Calculated properties

crystal  space group  functional  bulk modulus B0 [GPa]
orthorhombic BaPt2Au3  #65  hybrid DFT (HSE06)  116
tetragonal Mg4ZnGa  #123  SevenNet-0 (machine-learned potential)  42
B5P2As2Sb  R3m  PET-MAD-S 1.6 (machine-learned potential)  138
rhombohedral AlB4Sb5  #160  PET-OMat-S (machine-learned potential)  80
orthorhombic FeAs2  #58  PET-OMAD-S (machine-learned potential)  142
RuPt4  R-3m  DFT (PBEsol)  298
tetragonal Be2Mg2STe3  #115  MACE-MPA-0 (machine-learned potential)  48
Sn2PbSi  P-6m2  DFT (PBEsol)  44
tetragonal Ba4Cl3FAt4  #121  PET-MAD-S 1.6+D3(BJ) (machine-learned potential)  23
Ti2CrMo3  R-3m  MACE-MPA-0 (machine-learned potential)  188
tetragonal W4PdSi5  #123  PET-MAD-S 1.6 (machine-learned potential)  217
tetragonal AgAsN2  #122  optB88-vdW  119
triclinic Zr5Sn3O16  #1  DFT (PBEsol)  213
monoclinic CaCdAl8O14  #5  PBE0  131
tetragonal CaAgMgSi2  #119  hybrid DFT (HSE06)  67
tetragonal ScHfCu4  #123  PET-MAD-S 1.6 (machine-learned potential)  117